Calculated properties

SnSiGe2 (I-42d), -3% biaxial strain in the (001) plane
functional: r2SCAN meta-GGA
directional harmonic mean hole mass ⟨1/mh*⟩⁻¹: 0.108 mₑ

ScInBN3 (No. 156)
functional: GGA-PBE
directional harmonic mean hole mass ⟨1/mh*⟩⁻¹: 0.643 mₑ

Ga4Al2P3As3 (No. 6)
functional: GGA-PBEsol
directional harmonic mean hole mass ⟨1/mh*⟩⁻¹: 0.172 mₑ
G_VRH: 45.90 GPa
Hill Young's modulus EH: 115.0 GPa
isotropic Poisson ratio (VRH): 0.253
Vickers hardness (empirical model): 6.931 GPa

CdZnSeTe (Pm), -2% biaxial strain in the (001) plane
functional: GGA-PBE
directional harmonic mean hole mass ⟨1/mh*⟩⁻¹: 0.193 mₑ
strain energy Es: 5.752 meV/atom
mean biaxial stress (tension positive): -1.483 GPa

Al4Te2SeS (P3m1), +1% uniaxial strain along [1-100]
functional: GLLB-SC
directional harmonic mean hole mass ⟨1/mh*⟩⁻¹: 0.397 mₑ

Pb2ZrTiO6 (No. 225)
functional: r2SCAN meta-GGA
directional harmonic mean hole mass ⟨1/mh*⟩⁻¹: 0.477 mₑ

ordered Na0.75Rb0.25F (No. 221)
functional: GGA-PBE
remark: doubtful
directional harmonic mean hole mass ⟨1/mh*⟩⁻¹: 1.666 mₑ

SnCdO2 (No. 99), keeping the SnZnO2 lattice
functional: GGA-PBEsol
directional harmonic mean hole mass ⟨1/mh*⟩⁻¹: 0.799 mₑ

CdZnTe2 (Pmm2), +1% biaxial strain in the (001) plane
functional: GGA-PBEsol
directional harmonic mean hole mass ⟨1/mh*⟩⁻¹: 0.151 mₑ

β-tridymite SiO2, P = 2 GPa
functional: GLLB-SC
remark: doubtful
directional harmonic mean hole mass ⟨1/mh*⟩⁻¹: 1.716 mₑ

Pb2F2ClBr (No. 99), +3% uniaxial deformation along [100]
functional: GGA-PBEsol
directional harmonic mean hole mass ⟨1/mh*⟩⁻¹: 1.199 mₑ

GeSi2N4 (Pm), +1.2% biaxial strain in the (001) plane
functional: GGA-PBEsol
directional harmonic mean hole mass ⟨1/mh*⟩⁻¹: 1.105 mₑ
strain energy Es: 3.896 meV/atom
mean biaxial stress (tension positive): 4.784 GPa

NaLaHf2O6 (No. 121), biaxially strained by +2% in the (110) plane, cell otherwise fixed
functional: r2SCAN meta-GGA
directional harmonic mean hole mass ⟨1/mh*⟩⁻¹: 1.316 mₑ
mean biaxial stress (tension positive): 8.072 GPa

Ba2ZrPbO6 (No. 123)
functional: GGA-PBEsol
remark: doubtful
directional harmonic mean hole mass ⟨1/mh*⟩⁻¹: 0.826 mₑ

InGaO3 (No. 148), biaxially strained by +1% in the (0001) plane, cell otherwise fixed
functional: GGA-PBEsol
directional harmonic mean hole mass ⟨1/mh*⟩⁻¹: 1.925 mₑ
strain energy Es: 2.959 meV/atom
mean biaxial stress (tension positive): 4.592 GPa

Suzuki phase Na6MnCl8
functional: DFT-LDA
remark: doubtful
directional harmonic mean hole mass ⟨1/mh*⟩⁻¹: 3.889 mₑ